Calculations on CrRu$_2$MoN$_4$ (chromium ruthenium molybdenum nitride) (space group P$\bar{3}$m1) with r2SCAN yield an a-axis length of 2.831 Å, a lattice constant c of 11.06 Å, a theoretical density of 8.786 g/cm³ and an average nearest-neighbor distance of 2.083 Å.

With r2SCAN, we obtain for NaSrHfNbO$_6$ (space group F$\bar{4}$3m) (biaxial ε$_∥$ = +3%, (001) plane) an elastic strain energy of 29.00 meV/atom and a direction-averaged in-plane stress σ$_{ip}$ (positive for tension) of 11.32 GPa.